First-principles data

LDA gives a neutral In vacancy (site 1 of 5) in In12GaSn3 (P4/mmm) (32-atom cell, from the pure elements) (remark: doubtful: it includes the strain energy of another functional's geometry) a defect formation energy of 0.5 eV.
MACE-MPA-0 (machine-learned potential) predicts that a neutral Y-on-Ag antisite in Sr2YAgSe4 (P2/m) (32-atom cell, from the pure elements) has a defect formation energy of -3.1 eV.
r2SCAN predicts that neutral N at an interstitial site (N_i) in In2Ag (Fm-3m, #225) (24-atom cell, In-rich) (remark: doubtful) has a defect formation energy of 2.5 eV.
PBEsol predicts that a neutral F vacancy (V_F) in PbAgCsF6 (P312, #149) (27-atom cell, from the pure elements) has a defect formation energy of 2.6 eV.
PBEsol predicts that a neutral Ge vacancy (V_Ge) in CdLi2Ge (Fm-3m, #225) (32-atom cell, from the pure elements) has a defect formation energy of 0.9 eV.
r²SCAN+D3(BJ)-ATM gives a neutral In vacancy (V_In) (site 4 of 5) in AlIn5As2Sb4 (Pm, #6) (24-atom cell, from the pure elements) (remark: doubtful) a defect formation energy of 3.4 eV.
PET-MAD-S 1.6 (machine-learned potential) gives neutral F at an interstitial site (F_i) in NbSi3C4 (Pm, #6) (32-atom cell, from the pure elements) a defect formation energy of 0.0 eV.
PBEsol predicts that a neutral Cu antisite on the Ge site (Cu_Ge) in Cu6YGe2 (P4/mmm, #123) (36-atom cell, from the pure elements) (remark: doubtful) has a defect formation energy of 0.8 eV.
r2SCAN predicts that a neutral S vacancy (V_S) (site 2 of 3) in Cd2Pb2S3Te (P1, #1) (32-atom cell, from the pure elements) has a defect formation energy of 2.4 eV.
PBEsol predicts that a neutral Ge antisite on the Pd site (Ge_Pd) in PdPt2Ge (Fmmm, #69) (32-atom cell, from the pure elements) has a defect formation energy of 1.5 eV.
HSE06 gives a neutral Ru-on-Co antisite in RuRhCo (P3m1) (27-atom cell, from the pure elements) (remark: doubtful: it includes the strain energy of another functional's geometry) a defect formation energy of 0.6 eV.
GAM gives a neutral Na vacancy (V_Na) in HfAu3NaTe4 (P-43m, #215) (36-atom cell, from the pure elements) a defect formation energy of 1.0 eV.
r²SCAN+SOC gives a neutral Rh vacancy (site 1 of 3) in Sr2Rh4AgSn3 (P-4m2) (30-atom cell, from the pure elements) (remark: doubtful: it includes the strain energy of another functional's geometry) a defect formation energy of 1.4 eV.
r2SCAN predicts that a neutral Y antisite on the Al site (Y_Al) in AlY2CaO (P4/mmm, #123) (30-atom cell, from the pure elements) has a defect formation energy of 3.6 eV.
PBEsol predicts that a neutral La antisite on the Zr site (La_Zr) in CrZr2LaN4 (P21/m, #11) (32-atom cell, from the pure elements) has a defect formation energy of 2.5 eV.
TM gives a neutral Ag vacancy (V_Ag) in AgYS2 (C2/m, #12) (32-atom cell, from the pure elements) (remark: doubtful: it includes the strain energy of another functional's geometry) a defect formation energy of 0.9 eV.
r²SCAN+SOC gives a neutral C-on-Ge antisite in GeSi3C (R-3m) (40-atom cell, from the pure elements) a defect formation energy of 4.4 eV.
HSE06 predicts that a neutral O vacancy (next to 3 Mg and 1 Pd) in Mg2PdO4 (Imma) (56-atom cell, from the pure elements) (remark: doubtful: it includes the strain energy of another functional's geometry) has a defect formation energy of 3.1 eV.
r2SCAN gives a neutral N vacancy (V_N) (next to 6 Ta) in NbTa2N3 (P63/mmc, #194) (48-atom cell, from the pure elements) a defect formation energy of 3.5 eV.
PBEsol gives a neutral Sc antisite on the Al site (Sc_Al) in AlInSc2N4 (P4/mmm, #123) (32-atom cell, from the pure elements) a defect formation energy of -2.1 eV.
PET-OMat-S (machine-learned potential) gives a neutral vanadium antisite on the Mn site in MnMoWV (F-43m, #216) (32-atom cell, from the pure elements) a defect formation energy of -0.2 eV.
r²SCAN+SOC predicts that a neutral Sr interstitial (Sr_i) in Sr8Sb5S (I-4, #82) (28-atom cell, from the pure elements) (remark: doubtful: it includes the strain energy of another functional's geometry) has a defect formation energy of -0.1 eV.
HSE06 gives a neutral Ti-on-Nb antisite (site 1 of 3) in Ti4Nb3 (P21/m) (28-atom cell, Nb-rich) (remark: doubtful: it includes the strain energy of another functional's geometry) a defect formation energy of -0.1 eV.
r2SCAN predicts that a neutral N interstitial in TaMo (P4mm) (24-atom cell, Ta-rich) has a defect formation energy of -2.0 eV.
HSE06 gives neutral Cu at an interstitial site (Cu_i) in ThCaLi2Te4 (P2/m, #10) (32-atom cell, from the pure elements) (remark: doubtful: it includes the strain energy of another functional's geometry) a defect formation energy of 0.7 eV.
LDA predicts that a neutral Ag interstitial (Ag_i) in In3Ag2Au3 (C2/m, #12) (24-atom cell, from the pure elements) (remark: doubtful: it includes the strain energy of another functional's geometry) has a defect formation energy of 0.0 eV.
optPBE-vdW predicts that a neutral Pt vacancy (Vac_Pt) (site 2 of 5) in Pt14VTa (P4/mmm, #123) (32-atom cell, from the pure elements) (remark: doubtful: it includes the strain energy of another functional's geometry) has a defect formation energy of 0.3 eV.
HSE06 gives neutral H at an interstitial site (H_i) in Pd3ScMg2 (P4/mmm, #123) (24-atom cell, from the pure elements) (remark: doubtful: it includes the strain energy of another functional's geometry) a defect formation energy of -0.2 eV.
r2SCAN predicts that a neutral Si antisite on the Ge site (Si_Ge) in TaTi3Ge2Si6 (C222, #21) (24-atom cell, from the pure elements) has a defect formation energy of -0.3 eV.
PBEsol gives a neutral Ga vacancy (site 3 of 3) in In2Ga3P3As2 (R3m) (40-atom cell, from the pure elements) (remark: doubtful) a defect formation energy of 3.8 eV.
HSE06+D3(BJ) predicts that a neutral Se antisite on the Te site (Se_Te) in Hf3S2SeTe3 (P31m, #157) (27-atom cell, from the pure elements) (remark: doubtful: it includes the strain energy of another functional's geometry) has a defect formation energy of -0.8 eV.
HSE06 predicts that a neutral Pd vacancy (next to 3 In and 9 Pd) in Pd5In (R32) (24-atom cell, Pd-rich) (remark: doubtful: it includes the strain energy of another functional's geometry) has a defect formation energy of 1.1 eV.